Task: estimate the r²SCAN result for Sr2Ag6Sn (space group P-3m1).
Answer: mean density of states in a window of roughly ±0.2 eV centred on EF 0.431 states/eV per atom

Task: estimate the optB88-vdW result for a slab model of the (100) surface of SrCuO2 (thickness: approx. 9 Å).
Answer: mean density of states in a window of roughly ±0.2 eV centred on EF 0.192 states/eV per atom